First-principles data

With PET-OMAD-S (machine-learned potential), we obtain for Zn$_{2}$GeSiN$_{4}$ (Pm, no. 6) a lowest optical phonon at the zone centre (negative if imaginary) of 105.4 cm⁻¹.
Calculations on Zr$_{2}$RuIn (P4/mmm, no. 123) (lattice parameters set to Zr$_{2}$FeIn values) with r2SCAN meta-GGA (remark: doubtful: it relaxed to a cell whose proportions differ from the given one's by over 8%) yield a theoretical band gap of 0.0 eV.